Calculated properties

According to r2SCAN+rVV10, Li2ReBr5Cl [P1] (remark: not the ground state; doubtful) has an average electron effective mass of 1.92 mₑ. According to optB88-vdW, LuScTe [P4/nmm] has a ΔHf of -0.75 eV/atom. According to PET-OMat-S (machine-learned potential), Pt5Sn [C2/m] (remark: doubtful: it relaxed to a cell whose proportions differ from the given one's by over 8%) has a ΔHf of -0.21 eV/atom. According to LDA, hexagonal close-packed Ir ((11-20)-plane biaxial strain: +3.6%) has a computed energy gap of 0.00 eV. Experimentally, unstrained Ir (phase not stated) has a band gap of 0 eV (metallic, no gap). According to LDA, CoNi5 [P4/mmm] has a DOS within ~0.2 eV of EF of 1.444 states/eV per atom, a spin polarisation of the electronic states near the Fermi level of -75.93 % and a largest local spin magnetic moment μ_spin of 1.645 Bohr magnetons. According to HSE06, Al2BP3 [I-4m2] (shear strain of +4.5% between the [001] and [110] directions) has a computed lowest direct bandgap of 1.846 eV. According to PBEsol+SOC, AuO2F6 [P-1] (at a pressure of 1 GPa) has a largest local spin magnetic moment μ_spin of 0.430 Bohr magnetons and a maximum magnitude of the site-projected orbital moment of 0.002 Bohr magnetons. According to N12, Ta3C2P [P63/mmc] (with the lattice vectors of Zr3C2P) has a DOS within ~0.4 eV of EF of 0.480 states/eV per atom. According to optB88-vdW, Sn3S2Se2Te2 [P3m1] has a lowest zone-center optical phonon frequency (negative if imaginary) of 17.39 1/cm. At the PET-OMat-S (machine-learned potential) level, Rb4KH5 [R-3m] ((0001)-plane biaxial strain: -1%) shows a V/N of 26.3 A^3/atom. At the r2SCAN level, TlGa4AlSb6 [P3m1] shows a lowest zone-center optical phonon frequency (negative if imaginary) of 22.30 1/cm. According to PET-OMAD-S (machine-learned potential), Ta4Au [I4/m] ((110)-plane biaxial strain: +1%) has a lowest zone-center optical phonon frequency (negative if imaginary) of 92.23 1/cm.